Compound & Symmetry & Functional & Calculated energy gap [eV] & measured \\
\hline
BaMnFeAs2 & I-4m2, No. 119 & PBEsol & 0.00 & - \\
Ca5Sb3As & P6_3/mcm, No. 193 & r2SCAN & 0.00 & - \\
ZnMn2Se4 & Fd-3m, No. 227 & r2SCAN & 0.00 & - \\
NbCoSi & F-43m, No. 216 & HSE06 & 1.57 & - \\
rubidium fluoroborate & I-42m, No. 121 & HSE06 & 9.79 & - \\
defect chalcopyrite zinc indium telluride & - & r2SCANh & 1.85 & band gap = 1.4 eV (indirect, photoconductivity) \\
Ca5Te3O14 & Cmce, No. 64 & DD-r2SCANH with spin-orbit coupling & 5.10 & - \\
PdTe2 & P-3m1 & vdW-DF-cx & 0.00 & band gap = 0 eV (C6, a metal, no gap) \\
Fe3NiAs2 & I-42d & r2SCAN & 0.00 & - \\
BaPd5Al3 & Cmcm & r2SCAN & 0.00 & - \\
CsAgTe & P6_3/mmc, No. 194 & HSE06 & 1.47 & - \\
Ba2Lu2O4Te & P-1, No. 2 & PBE & 2.14 & - \\